Crystal  Space group  System  Method  Result
Al3Ga4P3Sb4  R3m, #160  -  MACE-MPA-0 (machine-learned potential)  formation energy -0.24 eV/atom
Rh6CoNiAl8  I4/mmm  +3% biaxial strain in the (001) plane  PBEsol  volume 13.2 Å³/atom
In2Sc5N7  C2/m, #12  33% unlike-species pairs, C2/m ordering  vdW-DF-cx  volume 11.8 Å³/atom
LaNaSeSO8  P3m1  -  TM  mean electron effective mass 0.86 m_e
CsAuMnTe2  Cmme  spins parallel  LDA+U  largest spin moment on one atom 4.517 μB
CaTlO3  Pm-3m  -  MACE-MPA-0 (machine-learned potential)  shear modulus (Hill average) 27.39 GPa; Young's modulus (Hill average) 75.06 GPa; elastic constant C11 170.3 GPa; elastic constant C12 59.16 GPa; elastic constant C44 16.34 GPa; Poisson's ratio (Hill average) 0.370
Cd4SSe2Te  R3m, #160  -  PBEsol  density of states within about 0.2 eV of the Fermi level 0.187 states/eV per atom
carbon dioxide (CO2)  P6222, #180  -  GW (G0W0@HSE06)  calculated smallest direct gap 10.30 eV